Ca5Zn4 (#12) / r²SCAN / R(450 nm): 65 % / R(550 nm): 71 % / R(633 nm): 78 % / R(650 nm): 79 %
Sc6CuSn2 (#189) / r²SCAN / R(450 nm): 41 % / R(550 nm): 42 % / R(633 nm): 40 % / R(650 nm): 43 %
La3Zn3Al8 (#71) / r²SCAN / R(450 nm): 64 % / R(550 nm): 61 % / R(633 nm): 62 % / R(650 nm): 62 %
YNiAs2 (#129) / r²SCAN / R(450 nm): 43 % / R(550 nm): 49 % / R(633 nm): 55 % / R(650 nm): 56 %
Sr2MgNi3Sn4 (P-4m2) / r²SCAN / R(450 nm): 34 % / R(550 nm): 44 % / R(633 nm): 52 % / R(650 nm): 54 %
SrIrSb (C2/m) / r2SCAN+rVV10 / R(450 nm): 42 % / R(550 nm): 46 % / R(633 nm): 49 % / R(650 nm): 49 %
Rb2LaThS4 (#10) / r2SCAN+rVV10 / R(450 nm): 14 % / R(550 nm): 12 % / R(633 nm): 15 % / R(650 nm): 14 %
Pd5Au2Zn (#139) / r²SCAN / R(450 nm): 52 % / R(550 nm): 59 % / R(633 nm): 65 % / R(650 nm): 66 %
Sc3RuC4 (#71) / r²SCAN / R(450 nm): 43 % / R(550 nm): 43 % / R(633 nm): 46 % / R(650 nm): 47 %
Y2Ni3RhGa4 (#115) / r²SCAN / R(450 nm): 52 % / R(550 nm): 56 % / R(633 nm): 60 % / R(650 nm): 60 %
Ba2Zn3In4Sn (#115) / r²SCAN / R(450 nm): 61 % / R(550 nm): 58 % / R(633 nm): 58 % / R(650 nm): 57 %
Nb2Rh4Zn3 (#12) / r²SCAN / R(450 nm): 56 % / R(550 nm): 56 % / R(633 nm): 57 % / R(650 nm): 57 %
CaNi4Cu (#187) / r²SCAN / R(450 nm): 55 % / R(550 nm): 61 % / R(633 nm): 64 % / R(650 nm): 64 %
Y2Ga4Al3 (Cmce) / r²SCAN / R(450 nm): 63 % / R(550 nm): 64 % / R(633 nm): 66 % / R(650 nm): 66 %
W4Mo4Cr (#69) / r²SCAN / R(450 nm): 58 % / R(550 nm): 58 % / R(633 nm): 57 % / R(650 nm): 57 %
TiTa5W6 (#71) / r²SCAN / R(450 nm): 48 % / R(550 nm): 46 % / R(633 nm): 51 % / R(650 nm): 53 %
Sc5Sb (#65) / r²SCAN / R(450 nm): 40 % / R(550 nm): 43 % / R(633 nm): 47 % / R(650 nm): 48 %
Ba2Au4GeSi3 (#115) / r²SCAN / R(450 nm): 44 % / R(550 nm): 50 % / R(633 nm): 54 % / R(650 nm): 56 %
BaRhPdSn2 (#129) / r²SCAN / R(450 nm): 47 % / R(550 nm): 54 % / R(633 nm): 61 % / R(650 nm): 62 %
SrBiMn2O6 (#107) / r2SCAN+U / R(450 nm): 12 % / R(550 nm): 11 % / R(633 nm): 22 % / R(650 nm): 22 %
Ca2Ir2InAl3 (Cm) / r²SCAN / R(450 nm): 44 % / R(550 nm): 49 % / R(633 nm): 61 % / R(650 nm): 60 %
LiCuZn6 (#25) / r²SCAN / R(450 nm): 72 % / R(550 nm): 64 % / R(633 nm): 52 % / R(650 nm): 50 %
BaTaS3 (#62) / r²SCAN / R(450 nm): 34 % / R(550 nm): 22 % / R(633 nm): 16 % / R(650 nm): 14 %
TaW3 (#65) / r²SCAN / R(450 nm): 53 % / R(550 nm): 55 % / R(633 nm): 59 % / R(650 nm): 60 %